Computed values

With PBEsol ΔSCF on r2SCAN+rVV10 geometries, we obtain for a surface N atom (bonded to 2 H, and to O of the adsorbate; donating an H bond to N; 0.7 Å above the adsorbate-free surface's top heavy atom) beside reacted O3 (split into H2NO (with NH2 from the slab, with no bond to the surface) and O2 (on Si)) on NH$_2$-functionalized α-cristobalite SiO$_2$(101) (4.9 groups/nm²) (adsorbed at an areal density of 0.61/nm²) (remark: its lab check passed, but had no case like this; one of several forms of this termination; the surface is metastable, as it has a lower form; other products may be lower) a core-level N 1s binding energy (from the vacuum level of the adsorbate-free surface, calibrated to one measured line) of 404.98 eV.
With r2SCAN ΔSCF on r2SCAN+rVV10 geometries, we obtain for an N atom (in C6H18N3Zr; bonded to 2 C and Zr; one of 2 alike) of the adsorbed product of the step Zr(NMe2)4 → Zr(NMe2)3* + NMe2* on clean Ge(100)-p(2×2) with buckled dimers (adsorbed at an areal density of 0.78/nm²) (remark: its lab check passed, but had no case like this; the product may have lower forms) a core-level N 1s binding energy (from the vacuum level of the adsorbate-free surface, calibrated to one measured line) of 403.14 eV.
Calculations on an N atom (bonded to 2 H and C, and to Zr of the surface; donating an H bond to O) of intact adsorbed (3-aminopropyl)triethoxysilane on hydroxyl-covered monoclinic ZrO$_2$(-111) with a bridging OH density of 4.5 × 10¹⁴ cm⁻² (adsorbed at an areal density of 0.75/nm²) with PBEsol ΔSCF on r2SCAN+rVV10 geometries (remark: its lab check passed, but had no case like this; a bond of the surface opens) yield a core-level N 1s binding energy (from the vacuum level of the adsorbate-free surface, calibrated to one measured line) of 404.04 eV.
Calculations on a surface N atom (bonded to 3 Ga, and to Ti of the adsorbate; 0.1 Å above the adsorbate-free surface's top heavy atom) beside intact adsorbed Ti(NMe2)4 on clean GaN(10-10) (adsorbed at an areal density of 1.01/nm²) with r2SCAN ΔSCF on r2SCAN+rVV10 geometries (remark: its lab check passed, but had no case like this; partly dissociated, with a bond stretched by over 18%) yield a core-level N 1s binding energy (from the vacuum level of the adsorbate-free surface, calibrated to one measured line) of 401.61 eV, a core-level N 1s binding-energy shift (relative to the substrate's own line) of -0.18 eV, an initial-state part of the N 1s shift (relative to the substrate's own line) of -0.13 eV and a final-state (screening) part of the N 1s shift (relative to the substrate's own line) of -0.05 eV.
Calculations on a surface N atom (bonded to 2 H and Al, and to Al of the adsorbate; donating 2 H bonds to N; level with the adsorbate-free surface's top heavy atom) beside the adsorbed product of the step N-AlEt2* + N2H4 → N-AlEt(NHNH2)* + C2H6 (earlier: AlEt3 monomer binds at N-H and loses Et as C2H6) on AlN(10-10) with 1 ML of NH$_2$ on Al and 1 ML of H on N (1 ML = one per top-layer atom of that element) (adsorbed at an areal density of 1.08/nm²) with r2SCAN ΔSCF on r2SCAN+rVV10 geometries (remark: its lab check passed, but had no case like this; the product may have lower forms) yield a core-level N 1s binding energy (from the vacuum level of the adsorbate-free surface, calibrated to one measured line) of 402.70 eV, a core-level N 1s binding-energy shift (relative to the substrate's own line) of 1.83 eV, an initial-state part of the N 1s shift (relative to the substrate's own line) of 0.79 eV and a final-state (screening) part of the N 1s shift (relative to the substrate's own line) of 1.04 eV.
With r2SCAN ΔSCF on r2SCAN+rVV10 geometries, we obtain for an N atom (in C6H4N3; bonded to 2 N, and to Hf of the surface) of reacted benzotriazole (split into C6H4N3 (on Hf) and H (on O)) on clean (-111)-oriented monoclinic HfO$_2$ surface (adsorbed at an areal density of 0.76/nm²) (remark: its lab check passed, but had no case like this; other products may be lower) a core-level N 1s binding energy (from the vacuum level of the adsorbate-free surface, calibrated to one measured line) of 405.23 eV.